Relaxed structures from a DFT study of interstitial C near the interface of Al2O3 on 4H-SiC(0001)

They can include metastable forms and reference structures, such as a clean host or a free molecule. Learned potentials proposed many of the starting structures, and made any amorphous part.

A periodic cell (Al50C75H4O81Si75), relaxed in r2SCAN:
285
Lattice="11.0974 0 0 -0.4268 11.0892 0 0.2194 0.2714 24.2736" pbc="T T T"
C 8.19 0.771 0.119
C 10.337 3.055 0.205
C 7.33 3.723 0.201
C 4.297 4.415 0.165
C 6.496 6.632 0.214
C 0.444 8.185 0.193
C 5.595 9.602 0.176
C 0.066 0.06 0.281
C 5.189 1.49 0.302
C 3.433 7.491 0.268
C 8.683 8.886 0.25
C 2.595 10.456 0.28
C 2.229 2.315 0.36
C 1.299 5.214 0.366
C 9.472 5.954 0.415
Si 4.751 6.164 0.743
Si 6.499 0.237 0.788
Si 8.619 2.494 0.771
Si 5.623 3.245 0.818
Si 6.902 8.374 0.776
Si 9.009 10.654 0.842
Si 0.472 1.813 0.854
Si 7.743 5.424 0.882
Si 1.709 6.993 0.85
Si 3.933 9.182 0.885
Si 0.883 9.869 0.871
Si 3.505 1.049 0.964
Si 2.652 4.032 0.979
Si 10.716 4.713 1.034
Si 9.925 7.673 0.969
C 6.489 0.264 2.713
C 8.619 2.489 2.713
C 5.622 3.238 2.732
C 4.752 6.196 2.693
C 6.926 8.406 2.706
C 9.041 10.632 2.747
C 3.492 1.029 2.811
C 0.509 1.769 2.759
C 2.635 3.997 2.831
C 7.752 5.442 2.777
C 1.766 6.938 2.765
C 9.901 7.674 2.832
C 3.909 9.172 2.766
C 0.932 9.892 2.769
C 10.735 4.709 2.871
Si 6.911 1.996 3.342
Si 5.208 7.915 3.339
Si 1.776 0.525 3.393
Si 9.888 1.266 3.373
Si 3.933 2.76 3.407
Si 0.929 3.476 3.436
Si 9.014 4.2 3.41
Si 6.037 4.964 3.364
Si 3.064 5.73 3.394
Si 0.079 6.446 3.444
Si 8.183 7.172 3.392
Si 2.207 8.658 3.392
Si 10.318 9.406 3.402
Si 7.336 10.128 3.361
Si 4.365 10.88 3.389
C 1.788 0.518 5.287
C 9.895 1.256 5.282
C 6.907 1.993 5.255
C 3.928 2.744 5.29
C 0.936 3.468 5.318
C 9.031 4.204 5.3
C 6.048 4.959 5.268
C 3.068 5.708 5.298
C 0.086 6.435 5.33
C 8.195 7.173 5.298
C 5.212 7.909 5.257
C 2.22 8.65 5.294
C 10.328 9.399 5.3
C 7.339 10.123 5.27
C 4.356 10.871 5.278
Si 6.489 0.269 5.892
Si 3.501 1.015 5.893
Si 0.505 1.738 5.912
Si 8.605 2.479 5.901
Si 5.637 3.232 5.893
Si 2.648 3.971 5.91
Si 10.742 4.699 5.918
Si 7.757 5.444 5.902
Si 4.781 6.189 5.9
Si 1.792 6.932 5.927
Si 9.906 7.675 5.923
Si 6.915 8.403 5.905
Si 3.939 9.143 5.892
Si 0.941 9.88 5.902
Si 9.039 10.62 5.911
C 6.485 0.261 7.778
C 3.505 1.013 7.773
C 0.512 1.726 7.799
C 8.605 2.471 7.788
C 5.638 3.23 7.782
C 2.65 3.959 7.797
C 10.746 4.692 7.802
C 7.772 5.444 7.788
C 4.785 6.179 7.793
C 1.804 6.914 7.838
C 9.922 7.671 7.836
C 6.924 8.394 7.803
C 3.946 9.14 7.784
C 0.958 9.881 7.8
C 9.043 10.605 7.815
Si 8.175 0.747 8.428
Si 5.214 1.502 8.406
Si 2.224 2.23 8.415
Si 10.314 2.951 8.405
Si 7.338 3.721 8.421
Si 4.359 4.45 8.43
Si 1.358 5.164 8.418
Si 9.475 5.942 8.425
Si 6.493 6.666 8.424
Si 3.528 7.423 8.418
Si 0.541 8.165 8.441
Si 5.653 9.631 8.441
Si 2.677 10.383 8.4
Si -0.342 11.09 8.427
Si 8.624 8.877 8.463
C 8.159 0.731 10.32
C 5.2 1.498 10.273
C 2.218 2.219 10.317
C 10.305 2.913 10.276
C 7.334 3.716 10.319
C 4.348 4.436 10.335
C 1.337 5.125 10.312
C 9.484 5.936 10.295
C 6.493 6.649 10.306
C 3.532 7.434 10.311
C 5.66 9.622 10.339
C 2.677 10.369 10.278
C 10.766 11.018 10.334
C 8.626 8.865 10.375
Si 3.517 1.017 10.928
Si 0.51 1.707 10.896
Si 8.585 2.452 10.874
Si 10.694 4.641 10.931
Si 4.81 6.155 10.941
Si 1.958 6.73 10.914
Si 1.02 9.823 10.862
Si 9.015 10.607 10.946
Si 6.438 0.271 10.991
Si 5.633 3.195 10.972
Si 2.66 3.913 10.957
Si 7.763 5.425 10.953
Si 6.886 8.359 10.998
Si 3.964 9.167 10.982
Si 9.712 7.572 11.168
H 0.505 1.705 12.371
H 4.782 6.166 12.427
O 1.125 9.283 12.359
O 8.482 2.441 12.531
O 10.473 4.573 12.49
O 2.032 6.63 12.513
O 6.212 0.396 12.612
O 3.568 1.084 12.581
O 5.617 3.119 12.597
O 2.717 3.896 12.624
O 7.866 5.476 12.598
O 6.953 8.164 12.593
O 3.982 9.34 12.57
O 8.978 10.757 12.57
C 9.897 7.772 12.99
Al 7.997 7.089 13.504
Al 4.247 10.84 13.533
Al 9.13 4.04 13.573
Al 9.491 1.185 13.726
O -0.106 7.068 13.671
Al 1.447 8.088 13.681
Al 6.711 2.263 13.809
Al 3.564 2.602 13.791
Al 2.566 5.321 13.903
Al 9.84 9.622 13.9
O 10.212 2.713 14.216
O 10.901 0.205 14.318
O 7.899 1.015 14.567
O 4.99 1.747 14.637
O 7.552 3.711 14.593
O 2.777 10.395 14.639
O 2.021 1.88 14.676
O 2.652 7.03 14.696
O 3.817 4.294 14.779
O 1.111 4.664 14.801
O 9.457 5.283 14.838
O 8.293 9.431 14.845
O 0.416 9.155 14.851
Al 1.081 11.073 14.893
O 5.256 10.236 15.021
Al 0.619 2.936 15.056
Al -0.072 5.966 15.105
O 7.558 6.894 15.226
Al 6.981 10.607 15.314
Al 7.808 5.113 15.732
Al 3.832 9.602 15.988
Al 8.008 8.39 16.329
Al 4.922 1.358 16.372
O 0.727 6.902 16.425
Al 4.386 4.401 16.456
Al 2.691 7.155 16.462
O 11.059 2.573 16.681
Al 0.317 8.669 16.673
O 0.615 10.916 16.652
O 6.202 4.5 16.785
O 4.445 7.954 16.807
O 2.237 8.902 16.79
O 6.484 1.557 17.015
O 7.186 9.958 16.965
O 4.057 2.774 17.132
O 9.624 8.506 17.099
O 3.623 11.06 17.056
O 8.89 5.091 17.226
O 3.13 5.546 17.255
Al 0.276 1.134 17.729
Al 6.924 3.055 17.744
O 7.246 7.393 17.729
Al 10.093 3.7 17.809
Al 1.984 10.556 17.79
Al 5.569 7.778 18.195
O 8.604 2.768 18.27
O 0.261 4.743 18.34
Al 8.68 6.474 18.324
O 1.973 1.186 18.406
Al 1.885 5.191 18.547
O 9.645 11.171 18.502
Al 3.386 2.188 18.646
O 0.528 9.062 18.569
Al 7.019 10.357 18.682
Al 9.838 9.184 18.945
O 5.488 9.449 18.94
O 10.792 2.34 19.166
O 2.538 3.614 19.315
O 2.633 10.035 19.322
Al 9.166 1.429 19.404
O 6.157 3.503 19.385
O 9.774 7.325 19.405
O 4.635 1.176 19.515
O 5.327 6.471 19.527
O 7.369 0.837 19.601
O 8.127 9.358 19.605
O 8.149 5.513 19.733
O 1.773 6.542 19.74
Al 4.257 10.447 19.691
Al 1.766 8.471 19.816
Al 6.479 5.156 19.947
Al 1.071 2.891 20.064
Al 5.986 2.035 20.431
O 3.412 8.235 20.601
Al 9.44 6.315 20.878
O 10.192 9.737 20.939
O 1.546 1.401 21.058
Al 4.398 6.94 21.054
O 9.631 1.189 21.212
O 0.691 4.186 21.186
Al 1.497 5.845 21.438
Al 8.505 9.197 21.375
Al 11.182 0.301 21.468
O 1.36 9.119 21.514
O 4.504 10.374 21.465
O 4.463 2.574 21.612
O 3.424 5.513 21.631
O 11.014 6.864 21.721
O 8.276 7.405 21.687
O 7.225 2.347 21.809
O 6.465 5.161 21.785
O 5.721 7.893 21.869
O 9.261 4.7 22.003
Al 3.016 9.359 22.05
O 7.277 10.37 21.983
Al 3.027 1.462 22.101
Al 8.275 0.949 22.373
Al 7.676 3.966 22.5
Al -0.019 8.551 22.502
Al 5.756 9.615 22.474
Al 3.965 4.079 22.59
Al 6.89 6.796 22.552
Al 10.848 4.192 22.709
O 2.744 10.978 23.043
O 0.371 0.279 23.133
O 3.503 8.048 23.121
O 9.362 9.122 23.11
O 2.626 2.829 23.168
O 1.217 5.266 23.218
H 5.383 1.755 23.482
H 9.746 6.274 23.601

A periodic cell (Al100C151H8O162Si150, charge +2), relaxed in HSE06:
571
Lattice="10.6706 11.0892 0 -11.5242 11.0892 0 0.2194 0.2714 24.2736" pbc="T T T"
C -3.36 11.88 0.137
C 7.742 11.875 0.125
C -0.78 3.067 0.213
C -3.791 3.734 0.216
C -4.624 6.646 0.234
C 0.43 8.2 0.203
C -5.525 9.619 0.197
C 5.581 9.618 0.185
C -1.213 14.16 0.228
C -4.221 14.831 0.231
C -7.25 15.519 0.183
C 3.845 15.516 0.184
C -5.046 17.737 0.233
C -0.003 19.285 0.222
C 0.042 0.078 0.291
C -7.683 7.499 0.273
C 3.423 7.505 0.269
C -2.43 8.905 0.259
C -8.528 10.468 0.286
C 2.582 10.467 0.274
C -0.379 11.169 0.296
C -6.362 12.596 0.326
C 4.738 12.593 0.318
C -2.854 19.991 0.256
C 2.205 2.326 0.371
C 1.282 5.224 0.355
C -1.647 5.968 0.422
C 1.779 13.413 0.375
C 0.849 16.31 0.37
C -2.076 17.057 0.44
Si -2.498 2.507 0.789
Si -6.371 6.179 0.768
Si 4.732 6.181 0.768
Si -4.216 8.392 0.794
Si 6.886 8.39 0.798
Si -5.052 11.346 0.814
Si 6.051 11.343 0.807
Si -2.93 13.602 0.803
Si 5.172 14.345 0.842
Si 0.45 1.826 0.878
Si -3.375 5.436 0.899
Si 1.697 7.003 0.855
Si -7.192 9.196 0.904
Si 3.915 9.197 0.901
Si -10.239 9.888 0.895
Si 0.868 9.888 0.882
Si -2.108 10.674 0.858
Si 8.989 10.669 0.862
Si 0.021 12.919 0.885
Si -5.927 14.349 0.852
Si -3.804 16.53 0.917
Si 1.263 18.089 0.872
Si 2.627 4.044 0.998
Si -0.4 4.726 1.039
Si -1.191 7.688 0.979
Si 3.055 12.148 0.987
Si -8.046 12.15 0.991
Si 2.197 15.131 1.004
Si -1.623 18.777 1
Si -0.831 15.816 1.061
C -2.504 2.505 2.722
C -6.375 6.213 2.703
C 4.73 6.213 2.708
C -4.202 8.428 2.71
C 6.899 8.426 2.72
C -5.065 11.375 2.732
C 6.035 11.372 2.728
C -2.933 13.599 2.735
C 5.167 14.341 2.747
C 0.483 1.787 2.775
C 2.612 4.012 2.844
C -3.375 5.455 2.782
C 1.747 6.953 2.763
C -1.222 7.693 2.832
C -7.221 9.191 2.779
C 3.885 9.191 2.776
C -10.196 9.912 2.786
C 0.91 9.912 2.772
C -2.084 10.657 2.753
C 9.012 10.653 2.761
C -8.061 12.135 2.835
C 3.038 12.132 2.83
C 0.054 12.879 2.781
C -5.929 14.346 2.758
C 2.179 15.1 2.85
C -3.8 16.549 2.802
C 1.31 18.042 2.777
C -0.385 4.724 2.871
C -0.817 15.816 2.893
C -1.654 18.783 2.854
Si -1.234 1.287 3.389
Si 0.907 3.493 3.445
Si -2.107 4.217 3.413
Si -5.094 4.981 3.37
Si 3.043 5.746 3.406
Si 0.058 6.462 3.435
Si -2.948 7.19 3.382
Si -5.923 7.935 3.35
Si 5.18 7.934 3.357
Si -8.923 8.677 3.411
Si 2.182 8.677 3.399
Si -0.804 9.432 3.398
Si 7.308 10.148 3.38
Si -3.789 10.15 3.37
Si -6.763 10.897 3.412
Si 4.337 10.897 3.41
Si -9.777 11.633 3.42
Si 1.321 11.633 3.414
Si -1.665 12.378 3.396
Si -4.64 13.105 3.369
Si 6.459 13.102 3.359
Si -7.617 13.865 3.434
Si 3.475 13.863 3.429
Si -2.538 15.309 3.441
Si -5.514 16.073 3.392
Si 2.606 16.834 3.41
Si -3.374 18.28 3.415
Si -1.235 20.517 3.424
Si 0.472 14.585 3.462
Si -0.378 17.553 3.465
C 0.916 3.488 5.32
C -2.094 4.228 5.3
C 3.043 5.726 5.301
C 0.057 6.453 5.309
C -2.95 7.194 5.268
C -5.928 7.934 5.263
C 5.173 7.934 5.271
C 2.185 8.672 5.295
C -0.802 9.429 5.281
C -3.793 10.148 5.271
C 7.305 10.148 5.284
C -6.775 10.891 5.301
C 4.322 10.893 5.301
C -9.769 11.63 5.313
C 1.325 11.628 5.304
C -1.662 12.37 5.301
C 9.441 12.375 5.295
C -4.647 13.104 5.279
C 6.452 13.104 5.274
C 3.464 13.849 5.313
C -7.623 13.851 5.318
C 0.474 14.581 5.338
C -2.526 15.315 5.33
C -5.51 16.071 5.293
C 5.576 16.067 5.266
C 2.602 16.815 5.303
C -0.38 17.546 5.342
C -3.374 18.285 5.309
C 1.753 19.761 5.305
C -1.232 20.515 5.314
Si 0.477 1.769 5.933
Si 2.623 3.996 5.923
Si -0.372 4.719 5.898
Si -3.387 5.468 5.869
Si 4.748 6.217 5.921
Si 1.763 6.948 5.918
Si -1.237 7.7 5.859
Si -4.222 8.429 5.892
Si 6.872 8.427 5.921
Si -7.206 9.164 5.913
Si 3.895 9.164 5.912
Si 0.903 9.9 5.913
Si -2.092 10.641 5.909
Si 9.006 10.651 5.92
Si -5.068 11.38 5.908
Si 6.029 11.379 5.91
Si -8.056 12.123 5.923
Si 3.034 12.12 5.919
Si 0.045 12.854 5.934
Si -2.951 13.591 5.933
Si 8.153 13.596 5.911
Si -5.913 14.345 5.92
Si 5.174 14.342 5.899
Si 2.182 15.085 5.93
Si -0.814 15.815 5.947
Si -3.803 16.559 5.93
Si 4.308 17.304 5.899
Si 1.326 18.04 5.942
Si -1.666 18.786 5.932
Si 0.477 20.993 5.932
C -3.383 5.473 7.749
C -1.236 7.692 7.716
C 0.482 1.772 7.83
C 2.625 3.99 7.815
C -0.366 4.717 7.784
C 4.746 6.215 7.817
C 1.76 6.937 7.805
C -4.219 8.427 7.787
C 6.867 8.428 7.815
C -7.209 9.163 7.81
C 3.887 9.165 7.812
C 0.9 9.88 7.804
C -2.092 10.621 7.806
C 9.004 10.656 7.811
C -5.074 11.371 7.796
C 6.019 11.377 7.803
C -8.054 12.123 7.81
C 3.029 12.117 7.808
C 0.048 12.846 7.821
C -2.953 13.58 7.829
C 8.151 13.602 7.814
C -5.907 14.345 7.812
C 5.173 14.343 7.791
C 2.179 15.077 7.818
C -0.812 15.812 7.832
C -3.793 16.561 7.816
C 4.303 17.3 7.789
C 1.325 18.029 7.828
C -1.664 18.79 7.812
C 0.483 20.986 7.82
Si -1.659 5.98 8.282
Si -0.808 3.003 8.42
Si 1.346 5.215 8.418
Si -4.664 6.708 8.382
Si 3.459 7.443 8.44
Si 0.446 8.142 8.394
Si -2.498 8.879 8.42
Si 8.573 8.927 8.443
Si -5.501 9.651 8.434
Si 2.6 10.393 8.435
Si -0.382 11.112 8.417
Si -3.378 11.841 8.445
Si 7.711 11.874 8.44
Si -6.339 12.616 8.425
Si 4.74 12.614 8.414
Si -9.32 13.355 8.442
Si 1.757 13.351 8.443
Si -1.244 14.076 8.438
Si 6.873 14.852 8.398
Si -7.188 15.573 8.437
Si 3.887 15.573 8.418
Si -2.09 17.068 8.446
Si 3.028 18.531 8.443
Si -0.8 22.213 8.433
Si 5.591 9.653 8.459
Si -8.483 10.404 8.45
Si -4.206 14.848 8.465
Si 0.897 16.304 8.457
Si -5.067 17.788 8.46
Si 0.043 19.259 8.453
C -1.619 6.095 10.118
C 1.346 5.196 10.347
C -4.672 6.705 10.265
C 3.414 7.443 10.344
C 0.287 8.051 10.294
C 8.565 8.947 10.325
C -5.482 9.625 10.332
C 2.563 10.379 10.348
C -0.38 11.089 10.302
C 7.691 11.897 10.35
C -6.327 12.622 10.3
C 4.734 12.63 10.29
C -1.253 14.057 10.319
C 6.89 14.901 10.322
C -7.187 15.565 10.336
C 3.886 15.567 10.315
C -2.073 17.091 10.316
C 3.022 18.524 10.345
C 0.054 19.251 10.35
C -0.795 22.214 10.317
C -0.819 3.035 10.36
C -2.372 8.723 10.355
C 5.57 9.652 10.374
C -8.473 10.416 10.36
C -3.376 11.778 10.355
C -9.31 13.364 10.355
C 1.759 13.355 10.36
C -4.185 14.855 10.387
C 0.897 16.289 10.364
C -5.072 17.785 10.35
C -1.218 7.576 10.698
Si -0.396 4.797 10.779
Si -3.339 5.575 10.783
Si 0.501 1.757 10.899
Si 2.648 3.989 10.949
Si 4.743 6.213 10.941
Si 1.706 6.925 10.946
Si -4.203 8.383 10.945
Si 0.834 9.803 10.872
Si -2.056 10.543 10.919
Si 8.998 10.667 10.909
Si 0.038 12.828 10.893
Si -2.955 13.539 10.907
Si 8.12 13.624 10.886
Si -5.886 14.338 10.933
Si 5.173 14.354 10.897
Si 2.185 15.084 10.947
Si -0.842 15.81 10.934
Si 4.314 17.294 10.912
Si 6.868 8.418 11.003
Si -7.207 9.149 10.957
Si 3.855 9.156 10.951
Si -5.112 11.345 10.981
Si 5.968 11.385 10.978
Si -8.014 12.145 10.963
Si 3.037 12.135 10.956
Si -3.735 16.622 11.043
Si 1.321 18.004 10.974
Si -1.671 18.815 10.964
Si 0.487 20.967 10.954
H 0.538 1.706 12.369
O -2.975 5.975 12.412
H 4.687 6.2 12.433
Si -1.491 6.747 12.351
H 0.046 12.759 12.369
H 4.347 17.27 12.403
O -0.669 5.218 12.45
O 0.814 9.582 12.525
O 9.08 10.782 12.54
O -0.934 15.776 12.516
O 2.775 4.028 12.632
O 1.756 6.912 12.616
O -4.314 8.342 12.554
O 6.906 8.297 12.601
O -7.351 9.246 12.611
O 3.708 9.255 12.614
O -1.951 10.62 12.577
O -5.353 11.354 12.6
O 5.751 11.452 12.61
O 3.205 12.242 12.631
O -7.874 12.25 12.639
O -3.06 13.449 12.564
O 8.021 13.691 12.554
O -5.895 14.277 12.602
O 5.182 14.305 12.569
O 2.356 15.119 12.628
O 1.429 17.964 12.64
O -1.773 19.007 12.616
O 0.459 20.774 12.599
O -3.508 16.817 12.666
O -1.598 7.927 13.481
Al -6.853 10.824 13.486
Al 4.245 10.85 13.475
Al -0.688 9.601 13.607
Al -7.483 13.984 13.573
Al 3.574 14.022 13.565
Al -3.402 18.541 13.557
Al -1.759 4.04 13.71
Al 2.079 8.523 13.668
Al -1.957 12.207 13.734
Al 6.45 13.505 13.741
Al -2.125 15.267 13.689
Al 1.605 19.602 13.683
Al -1.324 20.529 13.7
Al 9.185 12.137 13.752
Al -4.594 13.478 13.82
Al -3.401 8.04 13.95
Al 2.129 16.553 13.937
O -0.679 2.676 14.011
Al 2.591 5.424 13.95
O -1.169 13.764 14.135
O 10.508 11.15 14.408
O -0.559 11.206 14.397
O -3.389 3.901 14.521
O -8.367 10.172 14.603
O 2.739 10.205 14.591
O -3.535 12.155 14.613
O 7.565 12.207 14.582
O -6.339 13.068 14.643
O 4.737 13.1 14.629
O -3.742 14.907 14.572
O -2.811 20.032 14.61
O 3.942 4.405 14.731
O 2.883 7.112 14.701
O 3.525 15.527 14.725
O 2.473 18.214 14.739
O 0.53 8.916 14.805
O 0.067 19.888 14.792
O 1.24 4.601 14.922
Al -9.978 11.086 14.893
O -9.48 12.805 14.852
O 1.653 12.851 14.895
O -1.339 5.253 14.984
O -3.281 9.45 14.966
Al 1.144 11.144 14.979
O 0.854 15.69 14.972
Al 0.747 2.84 15.055
O 5.167 10.523 15.131
Al 0.295 13.945 15.074
O -1.731 16.377 15.065
O -5.951 10.499 15.16
O -3.884 17.941 15.235
O -3.491 6.958 15.343
Al -4.227 10.915 15.635
Al -3.16 5.234 15.733
Al -3.575 16.259 15.741
Al 6.717 11.233 15.758
Al 0.122 5.535 15.981
Al -0.27 16.623 16.006
Al -7.267 9.666 16.103
Al 3.848 9.662 16.081
Al 4.351 12.514 16.243
Al -3.363 19.501 16.216
Al -6.63 12.447 16.268
Al -7.046 15.489 16.417
Al 4.038 15.537 16.414
Al 2.834 7.207 16.471
Al -3.104 8.552 16.527
Al 2.426 18.298 16.501
O -0.165 2.432 16.581
O 0.942 6.961 16.568
Al 0.373 8.696 16.646
O -10.505 10.735 16.629
O -0.551 13.521 16.638
O 0.573 18.018 16.646
Al -0.042 19.742 16.628
O 0.593 10.782 16.678
O 5.851 15.532 16.74
O 4.529 8.046 16.818
O 2.315 8.938 16.84
O -5.251 15.506 16.752
O -6.558 8.057 16.883
O -8.779 8.933 16.862
O 7.38 10.057 16.873
O -5.024 12.518 16.915
O 6.017 12.532 16.866
O 3.49 11.175 17.011
O -1.425 8.589 17.129
O -7.604 11.167 17.055
O -7.418 13.871 17.116
O 3.689 13.917 17.148
O -1.814 19.572 17.15
O 3.252 5.566 17.231
O -3.825 10.119 17.18
O -2.148 5.168 17.276
O -2.613 16.182 17.318
O 2.85 16.665 17.272
Al 0.229 1.01 17.577
O 0.384 4.734 17.609
Al -0.164 12.156 17.694
Al -4.638 14.052 17.71
Al 6.431 14.087 17.711
O -0.056 15.828 17.659
O -4.229 18.565 17.704
Al -1.03 3.615 17.751
O -3.851 7.48 17.837
Al -1.462 14.695 17.764
Al -9.175 10.497 17.865
Al 1.947 10.508 17.87
O 8.119 13.811 18.108
Al 5.635 7.811 18.205
O -2.954 13.776 18.191
Al -5.528 7.824 18.322
Al 1.919 5.175 18.417
Al -2.463 6.505 18.401
O -9.675 12.248 18.375
O 1.492 12.251 18.415
Al 1.478 16.299 18.433
Al -2.885 17.591 18.363
O 9.634 11.271 18.511
Al -8.201 13.218 18.548
O 0.579 9.087 18.615
O -1.38 11.231 18.631
Al 2.918 13.265 18.603
O 0.146 20.17 18.615
Al 7.148 10.35 18.666
O 5.561 9.521 18.87
Al -4.074 10.383 18.881
Al -1.208 9.193 19.018
O -5.61 9.491 19.046
Al -1.627 20.168 18.983
O -0.41 2.615 19.181
O 2.416 3.574 19.189
O -0.783 13.643 19.179
O 1.998 14.694 19.226
O 2.714 10.016 19.345
O -1.301 7.307 19.425
O -8.463 10.055 19.391
Al -2.355 12.572 19.445
Al 8.733 12.587 19.394
O -5.364 14.581 19.366
O 5.729 14.587 19.362
O -1.705 18.346 19.425
O 5.364 6.489 19.514
O 6.965 11.945 19.524
O -6.925 12.297 19.509
O 4.214 12.296 19.479
O -5.767 6.476 19.579
O 8.19 9.324 19.602
O 1.705 6.446 19.669
O -2.921 9.365 19.683
Al 4.326 10.484 19.684
O -4.167 11.982 19.666
O 1.271 17.552 19.704
O -2.96 5.513 19.77
Al 1.788 8.439 19.832
Al -6.859 10.499 19.75
O -3.393 16.624 19.765
Al 1.334 19.537 19.855
Al -4.63 5.149 19.98
Al -5.05 16.231 19.953
Al 1.055 2.833 20.097
Al 0.642 13.94 20.129
Al -5.59 13.172 20.47
Al 5.511 13.166 20.461
O 3.39 8.146 20.6
O -7.721 8.176 20.611
Al -1.659 6.323 20.933
Al -2.102 17.395 20.929
O -1.325 20.817 20.943
O -0.881 9.728 20.983
Al -6.708 6.93 21.13
Al 4.431 6.908 21.068
O -9.997 12.463 21.058
O 1.109 12.47 21.068
O 0.691 4.177 21.172
O -1.895 12.3 21.234
O 9.203 12.289 21.19
O 0.236 15.275 21.188
Al 1.51 5.816 21.419
Al 8.518 9.205 21.405
O 4.517 10.341 21.444
Al 1.062 16.91 21.442
O 1.38 9.1 21.514
Al -2.576 9.207 21.456
O -6.621 10.362 21.503
Al -0.364 11.384 21.511
Al 10.729 11.368 21.497
O 0.921 20.173 21.546
O 3.424 5.485 21.605
O -7.098 13.661 21.625
O 3.998 13.658 21.609
O 2.976 16.576 21.633
O -0.063 6.861 21.721
O -2.819 7.412 21.725
O -0.514 17.937 21.745
O -3.249 18.509 21.707
O -4.64 5.161 21.803
O 6.792 13.447 21.788
O -4.326 13.467 21.83
O -5.08 16.264 21.789
O -5.374 7.902 21.885
O 5.731 7.898 21.861
O -1.836 4.708 22.011
Al 3.036 9.333 22.044
O -3.835 10.386 21.997
O 7.274 10.384 21.961
O -2.285 15.801 22.023
Al -8.099 9.344 22.079
Al -8.526 12.542 22.14
Al 2.577 12.532 22.147
Al 7.848 12.05 22.38
Al -3.276 12.066 22.397
Al -3.424 3.973 22.526
Al 0.004 8.545 22.525
Al -5.353 9.621 22.511
Al 5.762 9.614 22.493
Al -3.875 15.075 22.541
Al -4.214 6.801 22.584
Al -7.583 15.166 22.624
Al 3.509 15.161 22.63
Al -4.638 17.895 22.576
Al -0.447 19.61 22.555
Al -0.246 4.202 22.722
Al -0.698 15.304 22.741
O -7.59 8.029 23.129
O 3.529 8.049 23.131
O -1.736 9.151 23.138
O -8.384 10.969 23.066
O 2.768 10.96 23.05
O -2.168 20.229 23.13
O 2.607 2.821 23.193
O 1.224 5.259 23.215
O -11.181 11.424 23.152
O -0.032 11.423 23.159
O 2.188 13.904 23.196
O 0.784 16.346 23.232
H -6.166 12.867 23.506
H 4.935 12.856 23.498
H -1.376 6.283 23.608
H -1.806 17.375 23.625
